{"formula": "ordered Ag2CdSnTe3.5Se0.5", "sg": "Cm", "case": "middle one of the dopant pairs", "xc": "DFT (PBEsol)", "interaction energy of the pair (negative for attraction) [eV]": 0.002}
{"formula": "Al9In2GeAs2Sb10", "sg": "P3m1", "case": "middle one of the dopant pairs", "xc": "PBEsol+D3", "remark": "doubtful: it includes the strain energy of another functional's geometry", "interaction energy of the pair (negative for attraction) [eV]": 0.051}
{"formula": "Co6Ta3AsP5", "sg": "C2/m", "case": "two solute atoms near each other", "xc": "r2SCAN+rVV10", "remark": "doubtful: it includes the strain energy of another functional's geometry", "interaction energy of the pair (negative for attraction) [eV]": -0.027}
{"formula": "Sc6FeRu8Sn3", "sg": "Cm", "case": "close pair", "xc": "r2SCAN meta-GGA", "remark": "doubtful: the reference from which the result counts may be unsound", "interaction energy of the pair (negative for attraction) [eV]": 0.140}
{"formula": "Sc8HfGe3N3", "sg": "P1", "case": "two solute atoms near each other", "xc": "r2SCAN meta-GGA", "remark": "doubtful: the reference from which the result counts may be unsound", "interaction energy of the pair (negative for attraction) [eV]": 0.249}
{"formula": "Al8IrCu7O16", "sg": "P2/m", "case": "well-separated dopants", "xc": "DFT (PBEsol)", "remark": "doubtful", "interaction energy of the pair (negative for attraction) [eV]": -0.181}
{"formula": "Ga16Cd2Ag18Ca9", "sg": "I4mm", "case": "two solute atoms near each other", "xc": "MACE-MPA-0 (machine-learned potential)", "interaction energy of the pair (negative for attraction) [eV]": -0.089}
{"formula": "AgTi7C8", "sg": "Fmmm", "case": "two solute atoms near each other", "xc": "PET-MAD-S 1.6 (machine-learned potential)", "interaction energy of the pair (negative for attraction) [eV]": -0.109}